compound	symmetry	functional	400–700 nm absorption cross section per volume of a sphere in water in the small-particle limit [μm²/μm³]	700–1350 nm absorption cross section per volume of a sphere in water in the small-particle limit [μm²/μm³]
Sn3S4 (tin sulfide)	R-3m	r2SCAN+rVV10	6.3	14
YMgSi (yttrium magnesium silicide)	P-62m	DFT (r2SCAN)	10	5.1
CaCo2Ga9 intermetallic	P6/mmm	DFT (r2SCAN)	8.8	2.7
Sc4FeGa12 intermetallic	Im-3m	DFT (r2SCAN)	13	3.9
BaAu2Ga3 intermetallic	C2/m	DFT (r2SCAN)	18	4.3
MoNiRh2	Pmmn	DFT (r2SCAN)	5.9	2.5
PdAu6In2 intermetallic	C2/m	DFT (r2SCAN)	24	2.7
Ca2MgAu4Al3 intermetallic	P-4m2	DFT (r2SCAN)	26	3.5